compound & symmetry & case & functional & remark & ²⁹Si Fermi contact term [MHz] & anisotropic part b of the silicon-29 hyperfine interaction (where A∥ = a + 2b) [MHz] \\
\hline
Si-I & - & Se-Se pair ($\mathrm{Se_{Si}}$–$\mathrm{Se_{Si}}$), charge +1, spin 1/2, about D3d symmetry, nucleus: Si with 4 Si at 2.35 to 2.36 Å, 3.86 Å from the atom with the most spin, mean of 6 alike & r2SCAN on HSE06 geometries & probably depends on the cell's size; sensitive to the k-mesh; the isotropic part lacks core polarization & -13.9 & -0.50 \\
4H-SiC & P63mc & Mg on Si's site next to Si on C's site, 4H polytype, charge -1, spin 1/2, on the quasi-cubic site of C and the quasi-cubic site of Si, about C3v symmetry, nucleus: Si with 3 Si at 2.17 Å and 1 Mg at 2.40 Å, part of the defect and with the most spin & DD-PBE0 on HSE06 geometries & the isotropic part lacks core polarization & -275 & -59.9 \\
alpha-quartz SiO2 & P3221 & S on O's site next to interstitial Na, charge 0, spin 1/2, about C1 symmetry, nucleus: Si with 3 O at 1.69 to 1.73 Å and 1 S at 2.24 Å, with the most spin & r2SCAN on HSE06 geometries & the isotropic part lacks core polarization & -1324 & -43.7 \\
β-Si$_3$N$_4$ & - & Si-site Ag ($\mathrm{Ag_{Si}}$), charge +1, spin 2, about Cs symmetry, nucleus: Si with 4 N at 1.71 to 1.76 Å, 1.76 Å from the atom with the most spin, the lower in axial coupling's size of 2 such & PBEsol on HSE06 geometries & the ground state is unsure; the isotropic part lacks core polarization & 3.97 & -0.31 \\
zinc-blende SiGe & - & Si-site Zn ($\mathrm{Zn_{Si}}$), an ordered alloy, charge 0, spin 1, about C3v symmetry, nucleus: Si with 4 Ge at 2.39 to 2.41 Å, 4.68 Å from the atom with the most spin, mean of 3 alike & DD-PBE0 on HSE06 geometries & probably depends on the cell's size; the isotropic part lacks core polarization & -1.11 & -1.04 \\
Si$_2$N$_2$O & Cmc2$_1$ & N-N pair ($\mathrm{N_{O}}$–$\mathrm{N_{O}}$), charge +1, spin 1/2, about Cs symmetry, nucleus: Si with 1 O at 1.62 Å and 3 N at 1.72 to 1.75 Å, 5.59 Å from the atom with the most spin, mean of 2 alike & HSE06 & the isotropic part lacks core polarization & -1.61 & -0.20 \\